| crystal | space group | system | method | remark | result |
|---|---|---|---|---|---|
| fivefold site on the (01$\bar{1}$2) surface of CrF$_3$ | - | reaction Cr(acac)2* + F* + Sn(acac)2(g) → Cr(acac)3* + SnF(acac)(g) at a top Cr atom (originally bonded to 5 F), 1.27 nm² surface cell | HSE06-D3(BJ)//r²SCAN+rVV10 | not checked against measurements; a state may be metastable; crowded by its periodic images | energy change on ligand uptake 1.51 eV |
| bare AlN(10-10) | - | ordered monolayer of the amine C10H6F17N (R-NH2 → RNH2*, R = 1H,1H,2H,2H-perfluorodecyl), 2.59 molecules per nm², 2 per cell | BEEF-vdW on rev-vdW-DF2 geometries | not checked against measurements; protons moved, so the layer isn't quite the equation's product | energy of reaction per attached molecule starting from the unfunctionalised substrate and the gas (negative if downhill) -3.18 eV |
| diamond-cubic Ge | - | substitutional W dopant, at the measured lattice, charge 0, spin 1, about Td symmetry, nucleus: Ge with 4 Ge at 2.45 Å, 4.03 Å from the atom with the most spin, mean of 12 alike | DD-PBE0 on HSE06 geometries | - | Voronoi atomic spin population ρ 0.017 electrons |
| amorphous-phase As$_2$Se$_3$ | - | one N2 molecule, solute at rest in its lowest-energy site in one amorphous cell, centred 2.93 Å from the nearest atom of the solute-free host, minimum solute–host separation r(N–Se) = 3.33 Å | r²SCAN+rVV10 | a learned potential made the glass | highest harmonic eigenfrequency of the guest with the glass immobilised 2480 cm^-1; ω$_{harm}$ of the guest (2nd highest mode, fixed host) 110 cm^-1; 3rd highest harmonic vibrational wavenumber of the guest in the rigid glass 80 cm^-1; 4th largest harmonic wavenumber of the guest species with the host immobilized 70 cm^-1; 5th largest harmonic wavenumber of the guest species with the host immobilized 70 cm^-1 |
| amorphous oxide of In and Zn in the atomic ratio 1:5 | - | O atom (of a hydroxyl; neighbours Zn at 2.02 Å (which has 4 O), Zn at 2.04 Å (4 O), Zn at 2.20 Å (5 O); H at 0.972 Å; 0.97 Å from the defect) at interstitial H (charge +1; as a hydroxyl; nearest metals Zn at 2.4 Å, Zn at 2.4 Å, Zn at 2.6 Å, Zn at 2.7 Å and Zn at 2.7 Å), spectrum broadened by 1 eV, photon energies calibrated using the experimental ZnO peak | r²SCAN with a full core hole | not checked against measurements; a learned potential made the glass | absorption cross-section at the only O K-edge peak 1.50 Mb |
| single adsorbed Mg atom on α-cristobalite SiO$_2$(101) with 4.9 F per nm² of surface | - | no reaction with the surface | GGA-PBEsol | the same calculation in r2SCAN+rVV10 missed its lab check | E$_b$ = E$_{slab}$ + E$_{atom}$ − E$_{slab}$+atom 0.05 eV |
| the reaction Ni(dmap)2(g) + 4 SiH3Cl(g) → NiSi2(s) + Hdmap(g) + CH3N(CH3)CH2C(CH3)O(g) + 2 SiH2Cl2(g) + 4 H2(g) | - | Hdmap: 1-dimethylamino-2-propanol, dmap: 1-dimethylamino-2-propoxide | RPBE//rev-vdW-DF2 | this method missed its lab check, putting depositions too far uphill | electronic energy change of the reaction, ΔE -1.65 eV; ΔG$_{rxn}$ (200 °C, each gas at 1 bar) -3.87 eV; ΔG$_{rxn}$ (300 °C, each gas at 1 bar) -4.29 eV; ΔG$_{rxn}$ (400 °C, each gas at 1 bar) -4.71 eV |
| monoclinic HfO2 | P21/c | Ba on Hf's site next to Ti on Hf's site, charge -1, spin 1/2, about C1 symmetry, nucleus: Ti with 6 O at 1.85 to 2.18 Å, part of the defect, 2.97 Å from the atom with the most spin | HSE | this charge is never the stable one | Voronoi atomic spin population ρ -0.006 electrons; s contribution to the site's PAW-sphere spin magnetisation -0.001 electrons; p contribution to the site's PAW-sphere spin magnetisation -0.001 electrons; integrated d spin density inside the atomic PAW sphere -0.006 electrons |
| cubic Al$_3$Sc | Pm$\bar{3}$m, no. 221 | randomly distributed substitutional Ti on Sc sites, 48% of Sc sites, equivalent to 12.0 per 100 total lattice sites | GGA-PBEsol | - | shortest Ti–Ti distance 3.96 Å; shortest Ti–Sc distance 3.95 Å; shortest Ti–Al distance 2.77 Å; shortest Sc–Sc distance 3.95 Å; shortest Sc–Al distance 2.80 Å; shortest Al–Al distance 2.78 Å |
| adsorbed SiH$_3$N(CH$_3$)$_2$ on CoSi(100) (mixed Co/Si termination, PF$_3$ precoverage 4.3 nm⁻²) | - | surface cell area 1.17 nm² | RPBE//rev-vdW-DF2 | the same calculation in rev-vdW-DF2 missed its lab check on clean surfaces; an adsorbed state may be short-lived; it may split as it lands | ΔE$_{ads}$ relative to the clean surface (positive = weaker adsorption) 0.87 eV |
| a shorted capacitor of polar (Pca21) Hf0.5Zr0.5O2 (001) between Ti-ended TiN(111) electrodes | - | 8 cation planes thick, ordered alloy, rock-salt TiN strained to fit the film, abrupt single-domain model, polarization counted from cubic fluorite, with Y in place of all the outermost cations and 1/2 O removed for each outermost cation at its top interface, polarized toward the top interface, at the interface that the polarization points toward | r²SCAN+rVV10 | not checked against measurements; the film reconstructed here | interfacial O–Ti contact density (O in the film, Ti in the electrode) 11.4 per nm²; closest O(film)···Ti(electrode) contact 2.09 Å; average O(film)–Ti(electrode) contact distance 2.17 Å; interfacial Y–Ti contact density (Y in the film, Ti in the electrode) 27.8 per nm²; closest Y(film)···Ti(electrode) contact 3.05 Å; average Y(film)–Ti(electrode) contact distance 3.48 Å |
| amorphous-phase Hf$_2$Si$_2$O$_5$N$_2$ | - | reaction Hf-O + HBr → Hf-Br + H-O of one molecule with one Hf-O bond, at one 2.02 Å bond picked for a low transition state, with the attacked Hf bonded to 3 O and 2 N, and the leaving O to 1 Si and 1 Hf at an angle of 104° to the bond | r²SCAN on r²SCAN+rVV10 geometries | not checked against measurements; a learned potential made the glass; the search is unsure in glasses with a metal | insertion energy of the intact molecule from the gas phase to a site beside the bond in the empty glass 0.85 eV |
| pristine C54 TiSi$_2$(001) | - | N atom (bonded to C and Ta) of intact adsorbed Ta(NtBu)(NEt2)3, coverage 0.64 × 10¹⁴ cm⁻² | r²SCAN+rVV10 | the thin slab distorts; the surface is metastable, as it has a lower form; partly dissociated, with a bond stretched by over 18%; at best metastable, as a reacted form is lower; a bond of the surface opens | N-C bond distance 1.44 Å; N-Ta bond distance 1.79 Å; vertical distance above the highest heavy atom of the adsorbate-free surface 3.2 Å |
| cubic SiC (3C, F-43m) with 3.12% of the carbon atoms replaced by oxygen (1.5×10²¹ cm⁻³) | - | neutral dopants in a periodic supercell, lattice constants fixed at the undoped r2SCAN values, 3m site symmetry, without SOC | TASK on r²SCAN geometries | the same calculation in HSE06 missed its lab check; another form is close in energy, and other methods may prefer it | electron optical mass (pristine host, rigid-band model, same carrier concentration) 0.385 m0; bare plasma frequency ω$_p$ of the pristine host under rigid-band n-type doping to the same carrier density 3.29 eV |
| ZB GaAs | - | Si–Cu complex ($\mathrm{Si_{Ga}}$–$\mathrm{Cu_{Ga}}$), charge -1, atom: As with 1 Cu at 2.37 Å, 1 Si at 2.37 Å and 2 Ga at 2.46 Å, 2.4 Å from the defect | HSE06 ΔSCF on r²SCAN geometries | such values missed their lab check; one k-point can split like atoms by about 0.3 eV | As 3d BE shift vs. pristine crystal -0.30 eV |
| parallel bilayer of H-WTe2 on HfS2 sliding from AbC AbA to AbC BcB stacking | - | site letters run upward, cations lowercase and anions uppercase, layers constrained to equal in-plane lattice constants | r²SCAN+rVV10 | not checked against measurements; rough, as the gap is nearly or fully closed | peak interlayer shear stress (out of AbC AbA stacking) 361 MPa |